Simulation summary

r2SCAN predicts that an O atom (bonded to 3 In and 1 Zn at 2.11 to 2.17 Å) in amorphous InGaZnO4 (cooled at 3 K/ps) (defect-free, quenched sample 3) (remark: such values missed their lab check; a learned potential made the glass) has a quadrupole coupling C_Q of ¹⁷O of 3.52 MHz and a field-gradient asymmetry η of 0.38.